Simulation summary

1. Zn substituting for Ru at the Σ5 (310)[001] symmetric tilt grain boundary in RuAl with the CsCl structure, solute replacing Ru at 3.2 Å from the GB plane, coverage of 1 atom per 0.84 nm²: r2SCAN (remark: not checked against measurements) segregation energy from substitutional solution in the RuAl bulk (negative when the solute is bound) 0.36 eV
2. manganese on Ru sites in the RuAl(110) / N-terminated TiN(111) coincidence interface, 1.64 nm² of interface per solute atom, surface cell ratio 13:21, relative rotation 11.3°, residual TiN strain 1.7% / -1.2%: r2SCAN (remark: not checked against measurements; an idealized interface, with no sites tried inside the TiN) segregation energy at the most stable site, relative to a substitutional site in bulk RuAl (negative = favorable segregation) -0.77 eV
3. Si substituting for Al at the coincidence interface of RuAl(110) with Ta-terminated WC-type TaN(0001), 1.51 nm² of interface per solute atom, surface cell ratio 6:10, relative rotation 24.7°, residual TaN strain 1.6% / -0.5%: PBEsol (remark: not checked against measurements; an idealized interface, with no sites tried inside the TaN) segregation energy at the most stable site, relative to a substitutional site in bulk RuAl (negative = favorable segregation) -0.19 eV
4. Si substituting for Ru at the metastable form of the coincidence interface of RuAl(110) with O-terminated α-quartz SiO2(0001), Ru replaced by a solute atom 0.5 Å from the interface, coverage one solute per 1.26 nm², 10 and 6 surface cells matched, relative rotation 0°, SiO2 strained 1.1% and -1%: r2SCAN (remark: not checked against measurements; an idealized interface, with no sites tried inside the SiO2; the partner has distorted; the clean interface may be only metastable; may not be fully relaxed; the host has moments that may be an artifact; the interface was relaxed in a higher electronic state) segregation energy from substitutional solution in the RuAl bulk (negative when the solute is bound) -2.69 eV